Simulation summary

Ta2AsP (Pc) by DFT-PBEsol → cell volume per atom 16.3 A^3/atom
Ge<sub>3</sub>Si (P3m1) by PET-OMat-S (machine-learned potential) → cell volume per atom 22.9 A^3/atom
MoReS4 (Pm) by PBE+D3(BJ) → cell volume per atom 17.0 A^3/atom
chromium platinum telluride CrPtTe<sub>2</sub> (P-3m1) by DFT-PBE → cell volume per atom 22.7 A^3/atom